First-principles data

[ωB97X-D3(BJ)] gaseous HfHF2⁻, singlet, anion of: difluorohydridohafnium: zero-point energy = 0.194 eV
[ωB97X-D3(BJ)] gaseous SiH2(SH)⁻, singlet, anion of: dihydrido(sulfanyl)silicon: zero-point energy = 0.645 eV, harmonic frequency of the softest vibrational mode = 182 cm-1, highest ν_harm = 2750 cm-1
[ωB97X-D3(BJ)] gaseous Zr(MeCp)Me(OMe)⁺, singlet, cation of: methoxo(methyl)(methylcyclopentadienyl)zirconium: zero-point energy = 5.173 eV
[ωB97X-D3(BJ)] gaseous Mo(N2)⁻, sextet, anion of: (dinitrogen)molybdenum: zero-point energy = 0.160 eV
[ωB97X-D3(BJ)] gaseous SiMe2(NCO), name: (isocyanato)dimethylsilicon: zero-point energy = 2.391 eV
[ωB97X-D3(BJ)] gaseous NbOBr2⁻, triplet, anion of: dibromooxoniobium: zero-point energy = 0.111 eV
[ωB97X-D3(BJ)] gaseous InMeBr2, name: dibromo(methyl)indium: zero-point energy = 1.022 eV, harmonic frequency of the softest vibrational mode = 40 cm-1, highest ν_harm = 3192 cm-1
[ωB97X-D3(BJ)] gaseous GeH2(NMe3), name: dihydrido(trimethylamine)germanium: zero-point energy = 3.769 eV
[ωB97X-D3(BJ)] gaseous GeH2(thf)⁻, doublet, in loosely held pieces, anion of: dihydrido(tetrahydrofuran)germanium: zero-point energy = 3.526 eV
[ωB97X-D3(BJ)] gaseous AlF2(NH2)⁺, doublet, cation of: amidodifluoroaluminium: zero-point energy = 0.814 eV, harmonic frequency of the softest vibrational mode = 144 cm-1, highest ν_harm = 3518 cm-1
[ωB97X-D3(BJ)] gaseous SiF2(OMe), name: difluoro(methoxo)silicon: zero-point energy = 1.319 eV, harmonic frequency of the softest vibrational mode = 40 cm-1, highest ν_harm = 3160 cm-1
[ωB97X-D3(BJ)] gaseous Ru(OH)3⁻, singlet, anion of: trihydroxoruthenium (remark: a ground state's spin is unsure): zero-point energy = 1.111 eV, harmonic frequency of the softest vibrational mode = 155 cm-1, highest ν_harm = 3761 cm-1
[ωB97X-D3(BJ)] gaseous NiMe, name: methylnickel: zero-point energy = 0.947 eV, harmonic frequency of the softest vibrational mode = 545 cm-1, highest ν_harm = 3138 cm-1
[ωB97X-D3(BJ)] gaseous SiClBrI2, name: bromochlorodiiodosilane: zero-point energy = 0.148 eV, harmonic frequency of the softest vibrational mode = 75 cm-1, highest ν_harm = 594 cm-1
[ωB97X-D3(BJ)] gaseous Rh(CO)(NH3), name: ammine(carbonyl)rhodium: zero-point energy = 1.255 eV, harmonic frequency of the softest vibrational mode = 58 cm-1, highest ν_harm = 3624 cm-1
[ωB97X-D3(BJ)] gaseous AlCl(OSiH3)⁻, singlet, anion of: chloro(siloxo)aluminium: zero-point energy = 0.831 eV, harmonic frequency of the softest vibrational mode = 85 cm-1, highest ν_harm = 2203 cm-1
[ωB97X-D3(BJ)] gaseous SbF2, name: antimony difluoride: zero-point energy = 0.092 eV
[ωB97X-D3(BJ)] gaseous MoBr2(CO)4, name: dibromotetracarbonylmolybdenum: zero-point energy = 0.927 eV
[ωB97X-D3(BJ)] gaseous BH(NEtMe)⁻, singlet, anion of: (ethylmethylamido)hydridoboron (remark: the ion is at best metastable): zero-point energy = 3.279 eV
[ωB97X-D3(BJ)] gaseous InMeF, name: fluoro(methyl)indium: zero-point energy = 0.990 eV, harmonic frequency of the softest vibrational mode = 67 cm-1, highest ν_harm = 3201 cm-1
[ωB97X-D3(BJ)] gaseous SiHFBrI⁻, doublet, anion of: bromofluoroiodosilane: zero-point energy = 0.336 eV, harmonic frequency of the softest vibrational mode = 88 cm-1, highest ν_harm = 2150 cm-1
[ωB97X-D3(BJ)] gaseous HfF3(NH2)⁺, doublet, cation of: amidotrifluorohafnium: zero-point energy = 0.805 eV, harmonic frequency of the softest vibrational mode = 52 cm-1, highest ν_harm = 3506 cm-1
[ωB97X-D3(BJ)] gaseous Fe(CO)3(NMe3)⁻, doublet, anion of: tricarbonyl(trimethylamine)iron: zero-point energy = 3.988 eV
[ωB97X-D3(BJ)] gaseous Hf(SiMe3)(OMe)3⁺, doublet, cation of: trimethoxo(trimethylsilyl)hafnium: zero-point energy = 6.439 eV